Computed values

copper adatom on hafnium (0001) / DFT (PBEsol) / distance to the nearest Hf atom (at the easiest hop's saddle) 2.55 Å / height above the clean surface's outermost atom (at the easiest hop's saddle) 1.89 Å / magnitude of its Hirshfeld spin moment (at the easiest hop's saddle) 0.00 μB